DFT results

At the DD-RSH-CAM level, N(P) in ordered Ga0.75Al0.25P [P-43m, No. 215] (an ordered alloy) shows a sole stable charge state of 0.00 e.
According to hybrid DFT (HSE06), an As dangling bond backed by one each of As, Ga and In, with a SH group added, near the interface of Al2O3 on As-terminated In0.5Ga0.5As(001) (0.9 Å into the In0.5Ga0.5As from interface 1, the upper As-terminated (001) face of In0.5Ga0.5As against Al2O3) (remark: one site in one model; one charge is only metastable; a lower structure may be missing; the passivant doesn't stay bonded at the defect; the defect moves or rebonds away from this site; this method missed its lab check) has an ε(-1/-2) − E_VBM, In0.5Ga0.5As of 0.55 eV.